Calculated properties

We ran PBEsol (partly with r2SCAN force constants) + T-matrix on N on Ge's site in zinc-blende GeSi (F-43m) (ordered model, neutral, 1 unpaired electron, N relaxed off the site) (remark: not checked against measurements; leaves out scattering by the defect's spin or reorientation; from a small supercell, whose images affect the defect strongly; the real, disordered material conducts heat much less well) and found that its phonon frequency at the scattering resonance is 4.4 THz.

We ran PBEsol (partly with r2SCAN force constants) + T-matrix on Si-site Na in 3C-SiC (neutral, 3 unpaired electrons) (remark: not checked against measurements; leaves out scattering by the defect's spin or reorientation; the change in the bonds probably reaches beyond the atoms calculated; from a small supercell, whose images affect the defect strongly) and found that its phonon frequency at the scattering resonance is 5.2 THz.

We ran HSE06 (partly with r2SCAN force constants) + T-matrix on an Al interstitial defect in diamond (C) (charge +2, 1 unpaired electron) (remark: not checked against measurements; leaves out scattering by the defect's spin or reorientation; from a small supercell, whose images affect the defect strongly) and found that its phonon frequency at the scattering resonance is 9.7 THz.

When Mg-site Nb in rock-salt MgO (charge +3) is calculated with PBEsol (partly with r2SCAN force constants) + T-matrix (remark: not checked against measurements; the defect's scattering is probably a little low; a weak resonance can come from the cell's size), the phonon frequency at the scattering resonance is 4.6 THz.